DFT results

PtTa (#123)
functional: r2SCAN
formation energy: -0.69 eV per atom

Ag3CdCl8 (C2/m)
functional: r2SCAN+rVV10
formation energy: -0.77 eV per atom

CrO₁₀V₃ (#115)
functional: r2SCAN+U+rVV10
formation energy: -2.07 eV per atom

indium antimonate (#14)
functional: r2SCAN
formation energy: -1.71 eV per atom

Y4ZnAl3 (Imm2)
functional: r2SCAN
formation energy: -0.43 eV per atom

C₁₄H₆S₄ (#15)
functional: r2SCAN+rVV10
formation energy: 0.12 eV per atom

Ti4FeSb2 (I4/mcm)
functional: r2SCAN
formation energy: -0.46 eV per atom

ordered Y₃SbTe₀.₅Se₁.₅ (#12)
functional: r2SCAN+rVV10
formation energy: -1.76 eV per atom

Mg2NiAl3 (P63/mmc)
functional: r2SCAN
formation energy: -0.26 eV per atom

Ba₃P₂Pd₉Sb (#164)
functional: r2SCAN
formation energy: -0.69 eV per atom

Br₂CsFHg (#11)
functional: r2SCAN+rVV10
formation energy: -1.53 eV per atom

F₂NaO₂P (#2)
functional: r2SCAN
formation energy: -2.66 eV per atom